Simulation summary

HSEsol predicts that the barium calcium titanium oxide BaCaTi₂O₆ (space group P4/mmm) has a theoretical smallest valence-to-conduction band gap at the same k-point of 3.505 eV.

DFT-LDA gives Si₆O (space group P3̄1m) (remark: doubtful: it includes the strain energy of another functional's geometry) a formation energy of 0.19 eV per atom.

DFT (PBEsol) gives a 2D form of germanium (remark: doubtful) a WF of 4.59 eV.

SevenNet-l3i5 (machine-learned potential) gives a 2D form of PbFI (remark: without LO-TO splitting) a highest optical phonon frequency at Γ of 254 cm-1.

DFT (PBE) gives a 2D form of SnGeRhVTe₆ (+2.4% equibiaxial in-plane strain) (remark: doubtful) an ionisation energy of 4.98 eV.

DFT (PBEsol) predicts that Pb₂SnSeTe₂ (space group Cm) (biaxially strained by -0.75% in the (100) plane) has an average volume per atom of 30.7 Å³ per atom.

rVV10 predicts that MgLi2 (space group Fd-3m) (remark: without LO-TO splitting) has a highest optical phonon frequency at Γ of 499 cm-1.

DFT-LDA gives the beryllium cadmium zinc telluride BeCd₄Zn₃Te₈ (space group Pm) (biaxially strained by +2% in the (100) plane) a theoretical VBM–CBM gap of 0.79 eV.

PET-OMat-S (machine-learned potential) predicts that GeSiN2O (space group Cm) has an average volume per atom of 13.2 Å³ per atom.

PET-OMat-S (machine-learned potential) gives the tantalum ruthenium nitride Ta₂RuN₃ (space group P6̄) an average volume per atom of 11.5 Å³ per atom.

PBE+U predicts that the cesium cobalt hafnium oxide CsCoHfO₄ (space group Imm2) has a formation energy of -2.50 eV per atom.

DFT (PBEsol) predicts that Cd₃SeTe₂ (space group Cm) (Cm ordering, 39% unlike pairs) has an average volume per atom of 32.1 Å³ per atom.

PW91 predicts that SnSi₂O₆ (space group C222) (biaxially strained by +1.5% in the (100) plane) (remark: doubtful) has a hole effective mass (harmonic mean over directions) of 2.007 m0.

DFT-LDA predicts that In4Se3S (space group P3m1) (remark: doubtful: it includes the strain energy of another functional's geometry) has a formation energy of -0.50 eV per atom.

GLLB-SC gives the gallium aluminum oxide GaAlO₃ (space group R3c) a CBM effective mass of 0.37 m0.

DFT (PBEsol) gives Hg₄SSe₂Te (space group P3m1) an incompressibility of 48 GPa.

DFT (PBE) predicts that strontium titanate (space group P4mm) (biaxially strained by +0.8% in the (001) plane) has a theoretical VBM–CBM gap of 1.87 eV. Experimentally, unstrained SrTiO3 (Pm-3m) has a band gap of 3.2 eV (bulk).

DFT (PBE) gives the Sr-Mg compound SrMg (space group Pm3̄m) (keeping the SrHg lattice) an incompressibility of 30 GPa.

AM05 predicts that delta′-Ti2N (space group I41/amd) has a theoretical VBM–CBM gap of 0.00 eV.

vdW-DF2 gives Sr5Al9 (space group R-3m) (+1% biaxial strain in the (0001) plane) a N(E) within ~0.4 eV of E_F of 0.448 states/eV per atom.

revPBE predicts that GeSi5 (space group Imm2) (remark: without LO-TO splitting) has a highest optical phonon frequency at Γ of 488 cm-1.

DFT-LDA gives the zirconium hydride ZrH₄ (space group C2/c) a relative energy vs. the Cmcm polymorph of 1039 meV atom⁻¹.

DFT (PBE) gives InGaAsSb (space group R3m) (biaxially strained by +1.2% in the (0001) plane) an average volume per atom of 30.6 Å³ per atom.

HSE06 hybrid DFT gives the aluminum gallium phosphide Al₂GaP₃ (space group Cm) a theoretical VBM–CBM gap of 2.30 eV.